FePt₂Ni (space group Pmmm, no. 47), (110) surface, slab thickness = 6.5 Å
functional: DFT (PBEsol)
magnetic moment: 1.13 μ_B/atom

CoPd, (100)-cut slab, approx. thickness: 8 Å, orientation: {110} (parent cubic basis), substitution: Ir for outermost Pd
functional: DFT (r2SCAN)
magnetic moment: 1.38 μ_B/atom

Ni₂Cu (space group P-3m1, no. 164), (11-20) surface, slab thickness = 6.3 Å
functional: DFT-LDA
magnetic moment: 0.40 μ_B/atom

TiCo (space group P4/mmm, no. 123)
functional: DFT (PBE)
magnetic moment: 0.42 μ_B/atom